Computed values

| Compound | Symmetry | Case | Method | Remark | Result |
|---|---|---|---|---|---|
| wurtzite aluminum nitride | - | Mg replacing Al adjacent to Zr replacing Al, charge 0, atom: Zr with 5 N at 1.99 to 2.90 Å, part of the defect | r2SCAN ΔSCF | such values missed their lab check, which had only other elements | Zr 3d core-level binding energy shift relative to substitutional Zr on the Al site in charge state +1 -0.64 eV; initial-state contribution to the Zr 3d core-level shift relative to substitutional Zr on the Al site in charge state +1 -0.63 eV; final-state screening term in ΔE_B(Zr 3d) relative to Zr_Al(q = +1) -0.01 eV |
| P21/c monoclinic phase of HfO2 with Tm dopants at 12.5% of cation sites and charge-neutralizing O vacancies at 3.12% of sites | - | stress-free, Hf28Tm4O62 SQS supercell, one configuration | HSE06 on r2SCAN+rVV10 geometries | not checked against measurements; 4f levels left out | highest occupied energy level vs. that of the polar Pca2_1 polymorph, aligned on the anions -0.02 eV; conduction band edge relative to that of the polar Pca21 phase, with levels aligned at the anions -0.19 eV |
| bare Pt(111) | - | ordered monolayer of the phosphonic acid C12H11O3P (R-PO(OH)2 → RPO3H* + ½ H2, R = biphenyl-4-yl), 4.28 molecules per nm², 2 per cell | optB88-vdW on rev-vdW-DF2 geometries | this kind of calculation missed its lab check; such changes were mostly too negative; noisy by about 0.05 eV | work function shift relative to the uncoated surface -2.05 eV |
| amorphous mixed oxide of indium, gallium and zinc in the atomic proportions 10:1:1 | - | In atom (with a share of the trapped electrons; neighbours O at 2.07, 2.14, 2.15 and 2.15 Å; nearest metal In at 2.95 Å; 4.33 Å from the defect) at interstitial H (charge -1; as a hydroxyl; nearest metals In at 2.4 Å, In at 2.5 Å, In at 2.7 Å, In at 2.9 Å and Ga at 3.2 Å) | LAK ΔSCF on r2SCAN geometries | not checked against measurements; a learned potential made the glass; it may ionize in a larger cell; metals trap two of the electrons, and in HSE06 such forms are almost never as stable as charge +1; includes a lasting rearrangement of the glass; without the cell's charged background, about 0.2 eV higher per unit of positive charge | In 3d BE shift vs. mean In BE of the defect-free film -0.05 eV |
| perovskite SrZrO3 with 1 Sc for Zr and 1 Nb for Zr in 8 formula units | - | lowest arrangement found, stress-free, space group P-1, pseudocubic axes a ≤ b ≤ c, single domain at 0 K and fixed strain | DFT (PBEsol) | not checked against measurements | large-signal permittivity along c over ±1 MV/cm 44.3; induced polarization along c at 1 MV/cm 3.83 μC/cm2; charged energy density for a c-axis field of 1 MV/cm 1.87 J/cm³ |
| InGaZnO4 | P2/m | W on In's site next to interstitial O, with its cations ordered, on the In site with 6 O neighbours at a mean 2.19 Å, net spin 1 μB at charge +2 and 0 μB at charge +1, in a metastable form at charge +1 | r2SCAN + one-dimensional multiphonon theory with HSE06 coupling | one charge is never the lowest (negative U); the carrier changes its orbital on the way; from an extrapolated curve; other routes probably dominate; such values missed their lab check badly, and real capture can be far faster | σ_p(T = 300 K) for direct multiphonon capture of a hole at a defect of charge +1 4.2e-23 cm² |
| wurtzite ZnO | P63mc | N on O's site next to interstitial H, net spin 1 μB at charge +1 and 0 μB at charge 0, in a metastable form at charge 0 | HSE06 hybrid DFT | the carrier changes its orbital on the way; one vibration describes it poorly; such barriers missed their lab check, and real ones can be far lower | classical thermal barrier for electron capture from the 1D configuration-coordinate model, starting charge state +1 0.70 eV |
| wurtzite-type GaN with iron substituted on 4.17% of the cation sites | - | stress-free, Ga46Fe2N48 SQS supercell, one configuration | r2SCAN meta-GGA | the same calculation in r2SCAN+rVV10 missed its lab check | ε_xx^∞ (x ⊥ c) 5.56; ε_zz^∞ (z ∥ c) 5.73 |
| Si(110):F (1 F per top Si) | - | etch step (*Si)(*SiF)2SiF + NH3(g) → (*Si)(*SiF)2Si(NH2) + HF(g) (NH3 replacing F), cell area 1.25 nm² | rev-vdW-DF2//r2SCAN+rVV10 | r2SCAN+rVV10 missed its lab check on barriers | activation energy E_a with respect to the adsorbed reactant state 0.84 eV; transition-state energy relative to the separated reactants 0.14 eV; back-reaction barrier from an intermediate 0.69 eV; overall activation energy (maximum energy rise from any state to any later state, desorption included) 1.13 eV |
| anatase TiO2 co-doped with 2 Zn and 4 Sb on Ti sites per 12 formula units | - | stress-free, lowest-energy arrangement identified | HSE06 on r2SCAN+rVV10 geometries | the same calculation in r2SCAN+rVV10 missed its lab check; these methods wrongly put other TiO2 phases below rutile | total energy with respect to the rutile phase 32.5 meV per formula unit |
| gaseous FeO(OH) | - | name: hydroxooxoiron | binary-encounter-Bethe (BEB) theory on Hartree-Fock orbitals with an ωB97M-V threshold | not checked against measurements; its ionization threshold is unsure; a ground state's spin is unsure | electron-impact total ionization cross section (TICS) at 12 eV 0.0711 Å²; electron-impact total ionization cross section (TICS) at 15 eV 0.590 Å² |
| amorphous mixed oxide of indium, gallium and zinc in the atomic proportions 2:1:3 | - | O atom (bonded to 2 In and 1 Ga; 3.73 Å from the defect) at interstitial H (charge +1; as a hydroxyl; nearest metals Zn at 2.3 Å, Ga at 2.5 Å, Ga at 2.6 Å, In at 2.6 Å and In at 2.9 Å) | LAK on r2SCAN geometries | such values missed their lab check; a learned potential made the glass | nuclear quadrupole coupling constant C_Q of ¹⁷O 3.76 MHz |
| solid Hf(C9H16NO2)2(NEt2)2 (C9H16NO2 has SMILES COCCCN=C(C)C=C(C)[O-]) | - | molecular solid, space group: C2/c, formula units per primitive cell: 2, packing: hypothetical, from the Zr analog | rev-vdW-DF2 | this method missed its lab check on differences between like compounds; this functional's sublimation energies depend on the pseudopotentials | electronic sublimation energy (no vibrational corrections) 161.1 kJ mol⁻¹; ΔH_sub(298 K) estimated as ΔE_static − 2RT 156.1 kJ mol⁻¹; cohesive energy of the crystal relative to unrelaxed molecules 170.4 kJ mol⁻¹; negative of the monomer deformation energy in the crystal (−E_def) -9.4 kJ mol⁻¹ |
| alpha-gallium(III) nitride | - | Li replacing Ga adjacent to P replacing N, charge -2, C3v symmetry, local vibrational mode: the highest of 7, mostly of atoms other than the defect's Li | r2SCAN meta-GGA | may lie within the host's longitudinal optical band | harmonic wavenumber 773 1/cm |
| cassiterite (stannic oxide) | - | Rh replacing Sn, charge 0, spin 1/2, about D2h symmetry, nucleus: Sn with 6 O at 2.05 to 2.10 Å, 3.7 Å from the atom with the most spin, mean of 4 alike | HSE06 hybrid DFT | the isotropic part lacks core polarization | smallest-magnitude ¹¹⁹Sn A-tensor principal component 30.5 MHz; intermediate-magnitude principal value of the ¹¹⁹Sn hyperfine tensor 30.8 MHz; principal ¹¹⁹Sn hyperfine coupling constant of largest magnitude 33.4 MHz |
| aqueous Si-Si bond cleavage of SiF2-Si by water with NH3 assisting, ten-atom silicon cage capped with H, edge site, as on the (100) face (cluster model) | - | 3 extra explicit H2O, [etchant] = 1 M, associative pathway | LC-ωPBE-D3(BJ)/SMD//B3LYP-D4 | this method missed its lab check | Gibbs free energy of activation ΔG‡ at 25 °C for the greatest climb from the reactants or any previously reached minimum 49.9 kJ mol⁻¹; log10 k (Eyring, per bond, k in s⁻¹, 25 °C, 1 M etchant) 4.1 |
| 3C-SiC | F-43m | Cu on Si's site, net spin 2 μB at charge +1 and 3 μB at charge 0 | DD-r2SCAN + one-dimensional multiphonon theory with HSE06 coupling | the spin is unsure; from an extrapolated curve; such values missed their lab check badly, and real capture can be far faster | σ_p(T = 300 K) for direct multiphonon capture of a hole at a defect of charge 0 4.9e-15 cm² |
| strontia | Fm-3m, No. 225 | mode I cleavage on (111), fracture surfaces ending in Sr and O layers respectively, originally 1.49 Å apart | r2SCAN meta-GGA | - | decohesion energy without relaxation at a separation of 0.15 Å beyond the equilibrium interplanar spacing 0.097 J/m2; decohesion energy without relaxation at a separation of 0.3 Å beyond the equilibrium interplanar spacing 0.366 J/m2; decohesion energy without relaxation at a separation of 0.45 Å beyond the equilibrium interplanar spacing 0.773 J/m2; decohesion energy without relaxation at a separation of 0.6 Å beyond the equilibrium interplanar spacing 1.282 J/m2; decohesion energy without relaxation at a separation of 0.8 Å beyond the equilibrium interplanar spacing 2.063 J/m2; decohesion energy without relaxation at a separation of 0.98 Å beyond the equilibrium interplanar spacing 2.815 J/m2 |
| 4H-SiC (P63mc) at a substitutional In doping level of 3.8×10²⁰/cm³ (0.781% of Si lattice sites) | - | ordered array of neutral impurities on hexagonal (h) sites, 4 nearest-neighbor C, pure host's r2SCAN lattice, local symmetry 3m, spin-orbit coupling neglected | LAK on r2SCAN geometries | not checked against measurements; another form is close in energy, and other methods may prefer it; its carriers are neither clearly free nor bound | doping-induced conduction band edge shift (aligned at the host cores) 0.021 eV; CBM spectral weight 99 %; projection of the CBM state onto In 0.5 %; energy of the minority-spin conduction band edge relative to the majority-spin edge 0.001 eV |
| gas-phase dissociative ionization e⁻ + TaCl4(SMe) → TaCl4 + SMe⁺ (rearranged) + 2 e⁻ | - | - | ωB97M-V//ωB97X-D3(BJ) | not checked against measurements | thermochemical threshold at 0 K 10.46 eV |
| bare Ru(0001) | - | band of the antisymmetric deformation of CH3 bonded to N (the lower in wavenumber of 2 such; 2 modes per cell) at the reacting site after the step Ti(NMe2)4 → Ti(NMe2)3* + NMe2*, 1.0 nm² cell | r2SCAN+rVV10 | such values missed their lab check in r2SCAN+rVV10; the product may have lower forms | harmonic wavenumber of the lowest mode in the band 1361 1/cm; harmonic wavenumber of the highest mode in the band 1392 1/cm |
| Hf0.5Zr0.5O2/SiO2/Si(001) | - | Si atom (bonded to 4 O at 1.59 to 1.62 Å; 3.5 Å from the defect's centre; 1.7 Å into the amorphous SiO2 from the SiO2/Hf0.5Zr0.5O2 interface nearest the channel's lower face) at an O vacancy (charge +2; 0.9 Å into the amorphous Hf0.5Zr0.5O2 from the SiO2/Hf0.5Zr0.5O2 interface nearest the channel's lower face) in a stack | r2SCAN ΔSCF on HSE06 geometries | atoms' shifts narrowly missed their lab check; one small model of the interface; includes a wider rearrangement of the stack; atoms move off their sites; the frozen core made Si's shifts 12% too large in test molecules | defect-induced shift in the Si 2p binding energy of the same atom -0.13 eV |
| alpha-aluminium oxide | R-3c, No. 167 | Hf replacing Al adjacent to the H interstitial, spin magnetic moments of 1 and 0 μB in charge states +1 and 0, respectively | DD-r2SCAN | one charge is never the lowest (negative U); such values missed their lab check | E_em for electron capture at q = +1 (vertical, if radiative) 4.02 eV; vertical photoionization energy for electron emission from charge state 0 7.79 eV; photon energy of vertical emission on hole capture at charge 0, if radiative 2.36 eV; vertical photoionization energy for hole emission from charge state +1 6.12 eV |
| gaseous SiHCl2 | - | name: dichlorosilyl radical | binary-encounter-Bethe (BEB) theory on G0W0 levels//ωB97X-D3(BJ) | not checked against measurements | electron-impact total ionization cross section (TICS) at 70 eV 10.4 Å²; electron-impact total ionization cross section (TICS) at 100 eV 9.79 Å²; electron-impact total ionization cross section (TICS) at 200 eV 7.40 Å²; electron-impact total ionization cross section (TICS) at 500 eV 4.16 Å²; electron-impact total ionization cross section (TICS) at 1000 eV 2.48 Å² |